ZnO/Cd0.25Zn0.75O on Cd0.125Zn0.875O(10−10) was studied in HSE06 + spin-orbit coupling, where its conduction band discontinuity ΔEc (positive if higher in Cd0.25Zn0.75O) equals -0.473 eV, its calculated band gap Eg of ZnO equals 2.401 eV and its calculated band gap Eg of Cd0.25Zn0.75O equals 1.921 eV.
Within r2SCAN+rVV10 with HSE06 band edges, the I4/mmm MoSi2 (001)/P-3m1 Rb2PtC2 (10-10) interface (remark: this method failed a lab check: a barrier's change between two metals on one substrate) is found to have an n-type Schottky barrier of 1.36 eV and a p-type Schottky barrier of 0.13 eV.
In experiments on the interface of Ge with AlAs, the conduction band offset is 0.67 eV (AlAs's edge is the higher, average over several interfaces, amorphous or crystalline Ge, photoemission). Ge/AlAs on Ge(110) was studied in HSE06 + spin-orbit coupling (remark: this method failed a lab check: barrier for electrons), where its conduction band discontinuity ΔEc (positive if higher in AlAs) equals -0.006 eV.
Within r2SCAN+rVV10 with HSE06 band edges, F-43m InAs (110) on P21/c Ba2TiO4 (10-1) is found to have a valence band discontinuity ΔEv (positive if higher in InAs) of 2.54 eV and a conduction band discontinuity ΔEc (positive if higher in InAs) of -2.94 eV.
Within a dielectric-dependent hybrid + spin-orbit coupling, the interface of BaSnO3 with Sr0.5Pb0.5Zr0.5Ti0.5O3, (001) orientation, at the in-plane lattice constant of BaSnO3 (remark: this method failed a lab check: barrier for electrons) is found to have a conduction band discontinuity ΔEc (positive if higher in Sr0.5Pb0.5Zr0.5Ti0.5O3) of 1.637 eV.
Within HSE06 + spin-orbit coupling, the interface of CdS with Hg0.125Zn0.5Mg0.375Se, (001) orientation, at the in-plane lattice constant of CdS is found to have a conduction band discontinuity ΔEc (positive if higher in Hg0.125Zn0.5Mg0.375Se) of 0.401 eV, a valence band discontinuity ΔEv (positive if higher in CdS) of -0.394 eV, a calculated band gap Eg of CdS of 2.109 eV and a calculated band gap Eg of Hg0.125Zn0.5Mg0.375Se of 2.116 eV.
Within r2SCAN with HSE06 band edges, a ZrCr2 contact on AlN (000-1) (remark: this method failed its lab check) is found to have an n-type Schottky barrier of 1.23 eV and a p-type Schottky barrier of 4.38 eV.
Within r2SCAN with HSE06 band edges, a Sm contact on AlAs (110) (remark: this method failed a lab check: a barrier's change between two contacts on one III–V crystal; this method failed a lab check: a barrier's change between two nitrides or other such compounds on Si or Ge; 4f levels left out) is found to have an n-type Schottky barrier of 0.52 eV and a p-type Schottky barrier of 1.47 eV.